Q: What does r²SCAN give for AlCa6N5 (P63/mcm)?
A: The elastic stiffness C11 is 156 GPa, the elastic stiffness C12 is 56.7 GPa, the elastic stiffness C13 is 29.9 GPa, the elastic stiffness C33 is 167 GPa and the elastic stiffness C44 is 16.7 GPa.

Q: What does r2SCAN+rVV10 give for TiCr2O8 (C2/c)?
A: The elastic stiffness C44 is 9.7 GPa, the elastic stiffness C55 is 29.6 GPa, the elastic stiffness C66 is 8.6 GPa, the elastic stiffness C15 is -21.7 GPa, the elastic stiffness C25 is 0.6 GPa and the elastic stiffness C35 is -17.5 GPa.